Simulation summary

We ran HISS on one F atom replacing one O atom in amorphous Ga-Zn oxide (Ga:Zn atomic ratio 1:5) (3-fold O site, pre-defect distances 1.80/1.82 Å to Ga and 1.96 Å to Zn) (remark: a learned potential made the glass; not checked against measurements; one site in one model; includes a lasting rearrangement of the glass) and found that its reaction energy for filling the oxygen vacancy with ½F2 (charge state 0 → +1, Fermi level at the CBM, negative if favorable) is -4.26 eV and its reaction energy for filling the oxygen vacancy with ½F2 (charge state +2 → +1, Fermi level at the CBM, negative if favorable) is -6.76 eV.

When one Cl atom replacing one O atom in amorphous In-Ga oxide (In:Ga atomic ratio 1:5) (mean value over the sites) is calculated with HISS (remark: a learned potential made the glass; not checked against measurements), the reaction energy for filling the oxygen vacancy with ½Cl2 (charge state 0 → +1, Fermi level at the CBM, negative if favorable) is -1.46 eV.

When one F atom replacing one O atom in amorphous In-Zn oxide (In:Zn atomic ratio 1:3) (O site, d(O–Zn) = 1.99, 2.02 Å and d(O–In) = 2.13, 2.30 Å in the pristine structure) is calculated with HSE06 (relaxed in HSE06) (remark: a learned potential made the glass; not checked against measurements; one site in one model; includes a lasting rearrangement of the glass), the reaction energy for filling the oxygen vacancy with ½F2 (charge state 0 → +1, Fermi level at the CBM, negative if favorable) is -4.68 eV and the reaction energy for filling the oxygen vacancy with ½F2 (charge state +2 → +1, Fermi level at the CBM, negative if favorable) is -4.44 eV.

We ran HSE06 hybrid DFT on a substitutional chlorine impurity (Cl_O) in amorphous In-Ga-Zn-O of composition In:Ga:Zn = 5:1:3 (O site originally coordinated by Zn (2.10 Å) and three In (2.10, 2.12 and 2.33 Å)) (remark: a learned potential made the glass; not checked against measurements; one site in one model; includes a lasting rearrangement of the glass) and found that its reaction energy for filling the oxygen vacancy with ½Cl2 (charge state 0 → +1, Fermi level at the CBM, negative if favorable) is -2.04 eV and its reaction energy for filling the oxygen vacancy with ½Cl2 (charge state +2 → +1, Fermi level at the CBM, negative if favorable) is -1.60 eV.

When N on O's site in amorphous Ga-Zn oxide (Ga:Zn = 1:2) (mean over 3 sites with 2 Ga + 1 Zn around the replaced O) is calculated with HSE06 hybrid DFT (remark: a learned potential made the glass; not checked against measurements, and a related check on crystals missed), the reaction energy for filling the oxygen vacancy with ½N2 (charge state 0 → -1, Fermi level at the CBM, negative if favorable) is -0.66 eV and the reaction energy for filling the oxygen vacancy with ½N2 (charge state +2 → -1, Fermi level at the CBM, negative if favorable) is -1.78 eV.

When one Cl atom replacing one O atom in amorphous In-Zn oxide (In:Zn atomic ratio 2:1) (O site, d(O–Zn) = 1.96, 2.04 Å and d(O–In) = 2.13, 2.20 Å in the pristine structure) is calculated with HSE06 hybrid DFT (remark: a learned potential made the glass; not checked against measurements; one site in one model), the reaction energy for filling the oxygen vacancy with ½Cl2 (charge state +2 → +1, Fermi level at the CBM, negative if favorable) is -1.34 eV.

When one F atom replacing one O atom in amorphous Ga-Zn oxide (Ga:Zn atomic ratio 1:1) (O site, d(O–Ga) = 1.85, 1.89 Å and d(O–Zn) = 2.12, 2.25 Å in the pristine structure) is calculated with DD-PBE0 (remark: a learned potential made the glass; not checked against measurements; one site in one model), the reaction energy for filling the oxygen vacancy with ½F2 (charge state 0 → +1, Fermi level at the CBM, negative if favorable) is -3.59 eV and the reaction energy for filling the oxygen vacancy with ½F2 (charge state +2 → +1, Fermi level at the CBM, negative if favorable) is -5.67 eV.